First-principles data

Task: estimate the RPBE on rescaled rev-vdW-DF2 geometries result for subsurface N interstitial in Si-terminated h-MoSi2(10-11) (the most weakly bound atom of an adsorbed layer of 5.6 N atoms/nm² (4 per cell), with the others left on the surface, most stable site up to 2.15 Å deep) (remark: the same calculation in rev-vdW-DF2 missed its lab check on pure metals; the layer reconstructs the surface, and other reconstructions may be lower; metastable, as a structure with another adatom moved lies lower; reference state: metastable, as a structure with another adatom moved lies lower).
Answer: E_rel with respect to N_ads 0.64 eV

Q: What does BEEF-vdW on rescaled rev-vdW-DF2 geometries give for subsurface interstitial N under the Si-terminated MnP-type RhSi(011) surface (axes b < a < c, the most weakly bound atom of an adsorbed layer of 10.1 N atoms/nm² (8 per cell), with the others left on the surface, most stable site up to 2.15 Å deep) (remark: the same calculation in rev-vdW-DF2 missed its lab check on pure metals; a whole plane shifted sideways, so it may depend on the slab's size; in this small cell a structure with slid planes lies lower; reference state: metastable, as a structure with a displaced host atom lies over 1 eV lower)?
A: The E_rel with respect to N_ads is 0.15 eV.